Q: What does r2SCAN meta-GGA give for Au on Zr's site in monoclinic ZrO2 [P21/c] (net spin 1 μB at charge 0 and 0 μB at charge -1) (remark: one charge is never the lowest (negative U); this method missed its lab check)?
A: The (0/1−) thermodynamic transition level above the valence band edge is 0.42 eV and the (0/1−) thermodynamic transition level below the conduction band edge is 3.73 eV.

Task: estimate the HSE06 hybrid DFT result for Be on Hf's site in HfSiO4 [I41/amd] (with the pure elements as reservoirs) (remark: a hybrid suits this metal reservoir poorly; not checked against measurements).
Answer: formation energy with the Fermi level at midgap 6.67 eV, lowest-formation-energy charge state at midgap -2 e, energy of formation for net charge +3 with the electron chemical potential at the VBM 8.34 eV, energy of formation for net charge +2 with the electron chemical potential at the VBM 8.56 eV, energy of formation for net charge 0 with the electron chemical potential at the VBM 10.79 eV and energy of formation for net charge -2 with the electron chemical potential at the VBM 13.92 eV

Q: What does r2SCAN+rVV10//rev-vdW-DF2 give for CH3CH2I(a) → CH2CH2I(a) + H(a) on the Rh(111) surface with a preadsorbed fluorine density of 9.9 atoms/nm² (1.01 nm² of surface per periodic cell) (remark: the same calculation in rev-vdW-DF2 missed its lab check on clean surfaces' barriers; the barrier may be too high, as the path starts above the reactants' lowest state; the slab's lower magnetic state isn't used)?
A: The activation energy from the adsorbed reactant is 1.00 eV, the reverse activation barrier from the separately adsorbed products is 0.37 eV and the ΔEa,app (covered − clean), with gas-phase reference states is 0.47 eV.

Q: What does LDA on r2SCAN+rVV10 geometries give for monoclinic P21/c ZrO2 (001) sandwiched between O-terminated RuO2(100) electrodes under short-circuit conditions (8 cation planes thick, clamped to the polar phase's lattice, twofold axis a along the polar phase's long axis, rutile RuO2 strained to fit the film, abrupt single-domain model) (remark: the same calculation in HSE06 missed its lab check; an electrode reconstructed)?
A: The (φn,top + φn,bottom)/2 is 2.11 eV and the mean VBO of the two electrode interfaces (EF − EV) is 1.49 eV.

Task: estimate the ωB97M-V/C-PCM//B3LYP-D4 result for the aqueous reaction B(NH2)2(NHB(NH2)2) + H3PO4 → B(NH2)3 + P(O)(OH)2(OB(NH2)2) (un-ionized molecules at 1 M in pure water, without explicit solvation) (remark: checked against only a few measurements).
Answer: ΔrG(25 °C) -38.7 kJ/mol

Q: What does CCSD(T)//ωB97X-D3(BJ) give for the gas-phase dissociative ionization e⁻ + InBr3(OMe2) → InBr3 + Me2O⁺ + 2 e⁻ (remark: not checked against measurements)?
A: The thermochemical threshold Eth(0 K) is 10.94 eV.

Q: What does DFT (PBEsol) give for Al_Ti at the (101) twin boundary in C54 TiSi2 (Γ = 1/0.80 atoms/nm², orthorhombic axes labelled so that a < b < c) (remark: not checked against measurements)?
A: The ΔW_sep per solute atom (Rice-Wang), solute at the most stable site of either fracture surface, negative for embrittlement is -1.50 eV.

Q: What does rev-vdW-DF2 give for the dissociation of adsorbed NH into adsorbed H and N on NH-covered Ru(10-15) (precoverage 8.9 nm⁻²) (1.35 nm² of surface per periodic cell) (remark: the layer rearranges into a higher form than its reference, and a lower one may exist)?
A: The N-H bond length in the transition state (breaking bond) is 1.41 Å, the magnitude of the TS imaginary frequency with the slab atoms held fixed is 1185 cm-1, the Q_ads^TS (Bader, net) is -0.83 e and the change in forward activation energy on including zero-point energy is -0.16 eV.

Q: What does r2SCAN meta-GGA give for a complex of an oxygen-site vacancy and a substitutional phosphorus impurity at the silicon site in zircon (O4SiZr) (net charge +1 e) (remark: such values missed their lab check)?
A: The initial-state O 1s core-level binding energy shift relative to the pristine crystal for an atom 3.4 Å from the defect center is 0.25 eV, the initial-state contribution to the O 1s XPS binding-energy shift from the pristine crystal, averaged over 2 atoms 3.6 Å from the defect centre is 0.30 eV, the initial-state O 1s core-level binding energy shift relative to the pristine crystal for an atom 4.0 Å from the defect center is 0.45 eV, the initial-state Si 2p core-level binding energy shift relative to the pristine crystal for an atom 4.6 Å from the defect center is 0.42 eV and the initial-state O 1s core-level binding energy shift relative to the pristine crystal for an atom 4.8 Å from the defect center is 0.52 eV.

Task: estimate the PBEsol at r2SCAN's lattice result for a complex of a copper interstitial defect and a substitutional nitrogen impurity at the oxygen site in α-Al2O3 [R-3c] (charge +1, C1 symmetry, atom: the defect's N, with 4 Al and 1 Cu as neighbours).
Answer: Einstein frequency along the stiffest axis (all other atoms fixed, 80-site supercell, single k-point) 736 cm-1

Task: estimate the r2SCAN meta-GGA result for GeTe [R3m] (polar rhombohedral structure, in tension along [2-1-13], other stresses relaxed).
Answer: minimum phonon frequency over q-points commensurate with a small supercell at a tensile strain of 8.8% (excluding acoustic modes at Γ, imaginary given as negative) 1.01 THz

Q: What does LAK ΔSCF on r2SCAN geometries give for an O atom (of a hydroxyl; neighbours Ga at 1.96 Å (which has 5 O), Ga at 1.97 Å (5 O); H at 0.974 Å; 0.97 Å from the defect) at interstitial H (charge -1; as a hydroxyl; nearest metals Ga at 2.4 Å, Ga at 2.5 Å, Ga at 2.5 Å, Ga at 2.7 Å and Ga at 2.9 Å) in amorphous ternary oxide containing gallium and zinc in a mole ratio of 5 to 1 (remark: a learned potential made the glass; metals trap two of the electrons; includes a lasting rearrangement of the glass; without the cell's charged background, about 0.2 eV higher per unit of positive charge)?
A: The core-electron binding energy shift ΔCEBE of O 1s from the O mean in the defect-free film is 1.07 eV.

Q: What does r2SCAN ΔSCF on r2SCAN+rVV10 geometries give for a C atom (in C5HCuF6O2; bonded to 3 F and C; one of 2 alike) of the adsorbed product of the step O-H* + Cu(hfac)2 → O-Cu(hfac)* + Hhfac on α-cristobalite SiO2(101) with 4.9 single silanols per nm² (coverage 0.61 per nm²) (remark: not checked against measurements; the product may have lower forms)?
A: The C 1s binding energy shift relative to C bonded to 4 H in gas-phase CH4 is 7.68 eV, the C 1s CLS in the initial-state approximation, relative to C bonded to 4 H in an isolated CH4 molecule is 8.68 eV and the electronic relaxation part of the carbon 1s XPS shift, referenced to C attached to 4 H in CH4 vapour is -1.00 eV.

Task: estimate the ωB97M-V/SMD//B3LYP-D4 with 12 explicit outer waters result for the aqueous equilibrium [Ce(H2O)9]⁴⁺ + Br⁻ ⇌ [CeBr(H2O)8]³⁺ + H2O (remark: this method missed its lab check; the method's mean absolute error on like measurements is 2.5 log units).
Answer: log10 of the complex formation constant at 25 °C -4.7 and standard Gibbs energy of reaction (ΔrG°) at 25 °C 26.9 kJ/mol

Task: estimate the HSE06 (partly with r2SCAN force constants) + T-matrix and Boltzmann transport result for a magnesium interstitial defect in m-HfO2 (charge state +2, free-carrier scattering neglected, defect concentration 1 × 10²⁰ cm⁻³, T = 300 K, RTA) (remark: the same calculation in r2SCAN missed its lab check on dopants that give free carriers; the defect's scattering is probably a little low; the host's anharmonic force constants fit less well than usual).
Answer: frequency below which phonons carry 50% of the heat 2.1 THz and phonon mean-free-path threshold below which 50% of heat conduction occurs 41 nm

Q: What does r2SCAN + transition-state theory give for H_int in a-InGaSnZnO, In:Ga:Sn:Zn = 2:1:1:2 (simulation cell of 145 atoms, sample ID 3) (remark: a learned potential made the glass; the activation energy is too high, to judge by measurements on In-Ga-Zn oxides)?
A: The trap-limited defect diffusivity at 100 °C as log10(D in cm²/s), EF at the CBM, trapping in charge state -1 is -14.2, the trap-limited defect diffusivity at 200 °C as log10(D in cm²/s), EF at the CBM, trapping in charge state -1 is -11.6, the trap-limited defect diffusivity at 300 °C as log10(D in cm²/s), EF at the CBM, trapping in charge state -1 is -9.9 and the trap-limited defect diffusivity at 400 °C as log10(D in cm²/s), EF at the CBM, trapping in charge state -1 is -8.7.